Compound	Symmetry	Case	Functional	Remark	Surface energy [J/m²]
monoclinic MgPtO<sub>3</sub> (111)	C2/m, monoclinic	-	DFT (r2SCAN)	-	1.39
tetragonal SrAc<sub>2</sub>O<sub>4</sub> (211)	I-42d, tetragonal	-	DFT (r2SCAN)	-	0.98
rhombohedral WSi<sub>12</sub>As<sub>6</sub> (0001)	R-3, rhombohedral	-	DFT (r2SCAN)	-	0.35
tetragonal Sm<sub>2</sub>SbSi<sub>6</sub>N<sub>11</sub> (001)	P4bm, tetragonal	-	DFT (r2SCAN)	-	1.44
CF4	I-43m	(411) surface	r2SCAN+rVV10	-	0.08
hexagonal BaLa<sub>4</sub>Si<sub>3</sub>O<sub>13</sub> (10-11)	P6<sub>3</sub>, hexagonal	-	DFT (r2SCAN)	-	1.15
tetragonal Cs<sub>2</sub>LuGaO<sub>4</sub> (112)	I-4, tetragonal	-	DFT (r2SCAN)	-	0.75
cubic Cd<sub>3</sub>Si<sub>6</sub>As<sub>8</sub> (210)	P4<sub>3</sub>32, cubic	-	r2SCAN+rVV10	perhaps lowered by a distortion	0.93
PdCu3Al8	Pm-3m	(110) surface	DFT (r2SCAN)	-	1.46
trigonal Cs<sub>3</sub>InV<sub>2</sub>O<sub>8</sub> (0001)	P-3m1, trigonal	-	DFT (r2SCAN)	-	0.27
tetragonal WRe (102)	P4/nmm, tetragonal	-	DFT (PBEsol)	perhaps lowered by a distortion	3.26
monoclinic metaboric acid (010)	Cc, monoclinic	-	DFT (r2SCAN)	-	0.29
Ca2(O2)F2	P-1	(11-1) surface	r2SCAN+rVV10	-	0.70
tetragonal La<sub>2</sub>Lu<sub>5</sub>Pd<sub>4</sub> (001)	I4/mmm, tetragonal	-	DFT (r2SCAN)	-	0.79
trigonal thallium hexafluorosilicate (10-10)	P-3m1, trigonal	-	r2SCAN+rVV10	-	0.30
rhombohedral ZnInPS (11-23)	R3m, rhombohedral	-	DFT (r2SCAN)	may be polar	0.76